Simulation summary

[r2SCAN meta-GGA] cubic BAs (space group F-43m), [110] compression with full transverse and shear relaxation: separation of the boron–arsenic neighbours most extended by the load at 10% applied compressive strain = 2.060 Å, separation of the boron–arsenic neighbours most extended by the load at 12% applied compressive strain = 2.056 Å, separation of the boron–arsenic neighbours most extended by the load at 14% applied compressive strain = 2.049 Å, separation of the boron–arsenic neighbours most extended by the load at 16% applied compressive strain = 2.044 Å, separation of the boron–arsenic neighbours most extended by the load at 18% applied compressive strain = 2.039 Å, separation of the boron–arsenic neighbours most extended by the load at 18.5% applied compressive strain = 2.039 Å